| Formula | System | Theory | Remark | ⁷¹Ga quadrupolar coupling constant C_Q [MHz] | Electric-field-gradient (EFG) asymmetry η |
|---|---|---|---|---|---|
| underdense amorphous InGaZnO₄ of density 5.24 g/cm³ | Ga atom (neighbours O at 1.75, 1.80 and 1.80 Å; nearest metal Zn at 2.78 Å; 2.29 Å from the defect) at an O vacancy (charge +2; the missing O was bonded to 2 Ga and 1 Zn; nearest metals Ga at 2.3 Å, Ga at 2.8 Å, Zn at 3.4 Å and In at 4.0 Å) | HSE06 on r2SCAN geometries | such values missed their lab check; a learned potential made the glass | 62.4 | 0.20 |